Computed values

crystal  symmetry  case  method  result
Mg4IrPtSn2  P-6m2  Mn substituting for Ir, 1 in 4  DFT (r2SCAN)  density of states N(E) averaged over approximately E_F ± 0.4 eV 0.273 states/eV per atom; near-E_F spin polarization -25.63 %; maximum spin magnetic moment on a single atom 3.528 Bohr magnetons
hexagonal Au2GaMg3Y3  P-62m, no. 189  V_{Y}⁰, 27-atom cell  hybrid DFT (HSE06)  density of states N(E) averaged over approximately E_F ± 0.4 eV 0.557 states/eV per atom
trigonal N2TaW  P3m1, no. 156  -  HISS  density of states N(E) averaged over approximately E_F ± 0.4 eV 0.414 states/eV per atom
tetragonal Al3Ru2  I4/mmm, no. 139  Li_{Al} (next to 6 Al and 8 Ru), 1 in 15  DFT-PBEsol  density of states N(E) averaged over approximately E_F ± 0.4 eV 0.474 states/eV per atom
IrRh4Al5  P4/mmm  -  BEEF-vdW  density of states N(E) averaged over approximately E_F ± 0.4 eV 0.322 states/eV per atom
tetragonal CoGe2Si2W  P4/mmm, no. 123  Ga_{Si}, 25% Ga  hybrid DFT (HSE06)  density of states N(E) averaged over approximately E_F ± 0.4 eV 0.154 states/eV per atom
tetragonal Hf5Te4  I4/m, no. 87  I_{Te}, 1 in 12  DFT (r2SCAN)  density of states N(E) averaged over approximately E_F ± 0.4 eV 0.524 states/eV per atom
orthorhombic PdRh2Y5  Fmmm, no. 69  -  hybrid DFT (HSE06)  density of states N(E) averaged over approximately E_F ± 0.4 eV 0.680 states/eV per atom